{"formula": "PtAu2Zn", "sg": "P4mm", "xc": "r2SCAN meta-GGA", "density of states at the Fermi energy including spin-orbit interaction [per eV per atom]": 0.29}
{"formula": "Ta2Ni2Zn", "sg": "P4/mbm", "xc": "r2SCAN meta-GGA", "density of states at the Fermi energy including spin-orbit interaction [per eV per atom]": 0.61, "E_coh (SOC) [eV/atom]": 5.30}
{"formula": "DyPt2Si2", "sg": "I4/mmm", "xc": "r2SCAN meta-GGA", "density of states at the Fermi energy including spin-orbit interaction [per eV per atom]": 0.51}
{"formula": "Ca2In5Sn5", "sg": "P-1", "xc": "r2SCAN meta-GGA", "density of states at the Fermi energy including spin-orbit interaction [per eV per atom]": 0.44}